ordered GaAs<sub>0.25</sub>P<sub>0.25</sub>Sb<sub>0.5</sub> [No. 82], [100] axis strained uniaxially by +1.5%
functional: PET-OMAD-S (machine-learned potential)
volume: 25 Å³ per atom

GaRu<sub>2</sub>Hf [No. 123]
functional: mBEEF
volume: 15 Å³ per atom

LiLaSrSSe<sub>2</sub> [No. 63]
functional: r2SCAN
volume: 26 Å³ per atom

AgIrSc<sub>2</sub> [No. 123]
functional: rMS-RPBEl
volume: 18 Å³ per atom

Te<sub>2</sub>Se [No. 160], -2% (0001) biaxial strain
functional: LDA
volume: 29 Å³ per atom

ordered Si<sub>0.5</sub>Ge<sub>0.5</sub>SSe [No. 164]
functional: rVV10
volume: 21 Å³ per atom

W2Se3Te [P3m1], -1.5% biaxial strain in the (0001) plane
functional: LDA
volume: 20 Å³ per atom

Zn<sub>2</sub>PN<sub>3</sub> [No. 36], -2% (010) biaxial strain
functional: PBEsol
volume: 10 Å³ per atom

ordered Mg<sub>0.5</sub>Cd<sub>0.5</sub>RhN [No. 123]
functional: HSE06
volume: 14 Å³ per atom

ordered C<sub>2</sub>Si<sub>0.5</sub>Ge<sub>2.5</sub> [No. 8]
functional: LDA
volume: 13 Å³ per atom

GaCl<sub>2</sub>Br [No. 12], at p = 3 GPa
functional: r²SCAN+D3(BJ)
volume: 26 Å³ per atom

PbZr<sub>2</sub>HfO<sub>8</sub> [No. 121]
functional: PBEsol
volume: 12 Å³ per atom